According to RPBE, Ni3Si [Pm-3m] (L12 structure, in tension along [111], other stresses relaxed) (remark: past the first instability in r2SCAN) has a true tensile stress (at 25% tensile strain) of 28.3 GPa, a true tensile stress (at 27.5% tensile strain) of 27.9 GPa and a true tensile stress (at 30% tensile strain) of 27.3 GPa. At the HSE06-D3(BJ)//r²SCAN+rVV10 level, the etch step (*O)SiF3 + *Si-F → *O-*Si + SiF4(g) (SiF4 leaving, with a neighbour's F; once the site has reacted with 1 HF) on α-quartz SiO2(0001) at a coverage of 9.7 F nm⁻² (A_cell = 1.44 nm²) (remark: not checked against measurements) shows a reaction energy (to the adsorbed products, before desorption) of 2.27 eV. At the r²SCAN + one-dimensional multiphonon theory with HSE06 coupling level, substitutional Re on the Ti site in tetragonal strontium titanate (total magnetic moment 2 μB for q = +1 and 3 μB for q = 0) (remark: the carrier changes its orbital on the way; depends on the cell's size; may include a distortion of the host itself; from an extrapolated curve; such values missed their lab check badly, and real capture can be far faster) shows a direct multiphonon capture cross-section at 300 K (hole capture at charge 0) of 3.1e-19 cm². At the PBEsol + non-self-consistent spin-orbit coupling on rescaled r²SCAN geometries level, an unsupported (0001) film with a thickness of 0.52 nm, made of trigonal Al3Pt2 [P-3m1] (slab of 5 atomic planes cleaved to leave Al 0.97 Å above the underlying Pt plane on each face, conduction along [11-20] at 300 K) (remark: not checked against measurements) shows a ballistic conductance per width (Fermi level shifted by -0.2 eV) of 4.04 G₀/nm, a ballistic conductance per width (Fermi level shifted by -0.1 eV) of 4.97 G₀/nm, a ballistic conductance per width (Fermi level shifted by +0.1 eV) of 3.23 G₀/nm and a ballistic conductance per width (Fermi level shifted by +0.2 eV) of 2.63 G₀/nm. At the rev-vdW-DF2 level, Al(N(CH3)2)Cl2 adsorbed on Al/Cu-terminated η2-CuAl(001) (axes b < c < a) (remark: this method missed its lab check) shows an adsorption energy (negative if bound) of -2.65 eV and a formation energy (against Al(s), CH4(g), NH3(g), HCl(g) and H2(g)) of -3.19 eV. According to HISS, Cu on Hf's site in HfSiO4 [I41/amd] (net spin 3 μB at charge 0 and 2 μB at charge -1) (remark: the same atoms are lower as another defect; the spin is unsure; this method missed its lab check) has a transition level above valence band (0/-1) of 1.46 eV and a transition level below conduction band (0/-1) of 6.74 eV. According to ωB97X-D3(BJ), the gas-phase ligand exchange PtH2(CH3)Cp + AlH3 → PtH3Cp + AlH2(CH3) has a reaction entropy at 298 K and 1 bar of 41.4 J/(mol K) and a zero-point contribution to the reaction enthalpy of 0.1 kJ/mol. At the rev-vdW-DF2 level, Ir(acac)(CO)2 adsorbed on Ir(211) precovered with 6.6 CH3 per nm² (1.82 nm² cell, acac: acetylacetonate) (remark: this method missed its lab check on clean surfaces) shows an adsorption energy (negative if bound) of -1.48 eV and a change in adsorption energy from the clean surface (positive if weaker) of 2.88 eV. According to rev-vdW-DF2, the band of the C-C stretch of CH3 bonded to C (one mode per cell) at the reacting site after the step O-SiMe3* + ZnEt2 → O-ZnEt* + SiMe3Et (earlier: SiMe3(NMe2) binds at O-H and loses NMe2 as HNMe2) on hydroxylated α-Al2O3(0001) surface with 15.3 bridging OH groups per nm² (1.4 nm² per periodic cell) (remark: the product may have lower forms) has a mean length of the stretching bonds of 1.537 Å. At the PBEsol level, an Ag adatom on Rh(110) (remark: the same calculation in r2SCAN+rVV10 missed its lab check on barriers) shows a hopping diffusion barrier in the easiest direction of 0.481 eV, a hopping diffusion barrier in the second easiest direction of 1.065 eV and a barrier for exchange with a surface atom of 1.129 eV. At the HSE06 on r²SCAN+rVV10 geometries level, a single PtS2 sheet placed on a single polar sheet of CuBiP2S6 (√3×√3 on 1×1, rotated 30°, polar layer strained to match, dipole switched from pointing away from PtS2 to pointing toward it) (remark: not checked against measurements) shows a change in the mean electrostatic potential at PtS2's atoms relative to the polar layer's of 0.350 V. At the LAK on r²SCAN geometries level, an O atom (bonded to 4 In at 2.06 to 2.23 Å) in a-In-Ga-O (cation ratio In:Ga = 3:1) (quenched sample no. 8, free of defects) (remark: such values missed their lab check; a learned potential made the glass) shows a quadrupole coupling C_Q of ¹⁷O of 2.31 MHz. At the HSE06 on r²SCAN geometries level, an O atom (bonded to 3 Ga; 2.86 Å from the defect) at interstitial H (charge -1; as H on metal; nearest metals Ga at 1.5 Å, Ga at 2.6 Å, Ga at 2.6 Å, Ga at 2.7 Å and Ga at 3.4 Å) in Ga2O3 in the amorphous phase (remark: such values missed their lab check; a learned potential made the glass; usually not the lowest form at this charge) shows a quadrupole coupling C_Q of ¹⁷O of 6.23 MHz. At the PBEsol level, silicon replacing gold at the 60-degree (1/2)⟨110⟩ dislocation in cubic gold [Fm-3m] (slip vector 1/2⟨110⟩ on (111), line sense along ⟨110⟩, one defect per 8.7 Å of dislocation length) (remark: the same calculation in r2SCAN missed its lab check in other metals) shows a binding energy to the dislocation (positive if they attract) of 0.31 eV. At the r²SCAN+rVV10 level, a loss peak (mostly the Si-H stretch of SiH bonded to three Si) in the infrared difference spectrum (after less before, reacting groups only, field normal to the surface, 20 cm-1 line width) of the step GeCl4(g) → GeCl3* + Cl* (at two bonded surface atoms (bare Si and bare Si)) on otherwise H-covered Si(110) (1.3 nm² cell) (remark: not checked against measurements; the product may have lower forms) shows an infrared intensity lost (per cell, as that of one line of the same height) of 29 km/mol. According to ωB97M-V/SMD//B3LYP-D4, the aqueous cleavage of the Si-N bond of Si(OH)3-NH2 (a cluster model of silicon nitride) by HF2⁻ (4 further explicit waters, etchant at 1 mol/L, associative path) (remark: this method missed its lab check) has an electronic energy of the reactant complex relative to the separated reactants of -66.2 kJ/mol, an electronic energy of the first transition state relative to the separated reactants (Si-F forms) of -51.9 kJ/mol, an electronic energy of the intermediate relative to the separated reactants (adduct) of -112.0 kJ/mol, an electronic energy of the second transition state relative to the separated reactants (Si-N breaks) of -91.4 kJ/mol and an electronic energy of the product complex relative to the separated reactants of -113.8 kJ/mol. According to r²SCAN with semicore states, the 18 In atoms in a-In-Zn-O (cation ratio In:Zn = 1:3) (quenched sample no. 5, free of defects) (remark: such values missed their lab check, which had only other elements; a learned potential made the glass) has a mean size of the quadrupole coupling C_Q of ¹¹⁵In (over all) of 214 MHz, a mean size of the quadrupole coupling C_Q of ¹¹⁵In (over the 7 bonded to 5 O) of 221 MHz and a mean size of the quadrupole coupling C_Q of ¹¹⁵In (over the 9 bonded to 6 O) of 198 MHz. At the RPBE on rescaled r²SCAN geometries level, interstitial N in IrO2 [P42/mnm] (N takes a site of O and pushes that atom out, under 1 bar of N2, if no compound forms) (remark: not checked against measurements) shows a log10 of the solubility in N atoms per host atom (100 °C) of -61.5, a log10 of the solubility in N atoms per host atom (400 °C) of -36.1 and a log10 of the solubility in N atoms per host atom (800 °C) of -24.4. According to PBEsol, Ru diffusion along the coincidence interface of Rh(111) with Ti-terminated TiN(111) (matched at 16:13 surface cells, rotated by 13.9°, TiN strained by -0.4% and -0.4%) (remark: the same calculation in r2SCAN missed its lab check; an idealized interface; metastable, as the host can rebuild around the defect) has an activation energy including any defect formation (along [-101]) of 3.93 eV and an activation energy including any defect formation (along [1-21]) of 3.93 eV. According to HSE06 on r²SCAN+rVV10 geometries, Al-doped tetragonal (P42/nmc) HfO2 with Al on 12.5% of cation sites and compensating vacancies on 3.12% of O sites (on a (001) polar-phase template at +2% epitaxial strain, in its own energetically favored orientation, one Hf28Al4O62 quasirandom configuration) (remark: the same calculation in r2SCAN+rVV10 missed its lab check; a more distorted form of the stress-free polar phase is lower; the tetragonal cell is distorted, and is tetragonal only on average) has an energy relative to the polar Pca21 film of -60.2 meV per formula unit. At the PBE0-D3(BJ)//ωB97X-D3(BJ) level, the gas-phase protolysis Pt(MeCp)(CH3)Cl2 + HCl → Pt(MeCp)Cl3 + CH4 (remark: the same calculation in ωB97M-V missed its lab check on transition metals' reaction enthalpies) shows a reaction enthalpy at 298 K of -21.1 kJ/mol. According to r²SCAN on r²SCAN+rVV10 geometries, a C atom (bonded to H and 2 O, and to O of the surface) of intact adsorbed HCOOH on clean h-La2O3(0001) surface (coverage 0.83 × 10¹⁴ cm⁻²) (remark: at best metastable, as a reacted form is lower; a bond of the surface opens; a little less sure, as it converged slowly) has a Bader charge of C (with the core hole, counting its charge) of 0.41 e and an adsorbate's gain of Bader electrons with the core hole (which overstates the charge transfer) of 0.82. At the optB88-vdW//rev-vdW-DF2 level, Si2H6(a) → SiH3SiH2(a) + H(a) on the Mo(321) surface with a preadsorbed silicon density of 5.4 atoms/nm² (slab cell with a surface area of 1.11 nm²) (remark: not checked against measurements; an adsorbate has partly split; it may split as it lands; a bond is so stretched that an adsorbate may be little more than its pieces) shows a reaction energy (each species adsorbed separately) of -0.68 eV. According to PBEsol, W in place of an interfacial Sc atom in the Al3Sc(111)/Ti(0001) coincidence cell (one solute per 0.87 nm² of interface, lattice-matched at 1:4 surface cells with a 0° twist, mismatch strain of -1.6% and -1.6% taken up by Ti) (remark: the same calculation in r2SCAN missed its lab check; an idealized interface, with no sites tried inside the Ti; the conductor would break within itself first) has a Rice-Wang change in the work of separation per solute atom (negative if embrittling) (solute on the Ti fracture surface) of 3.83 eV.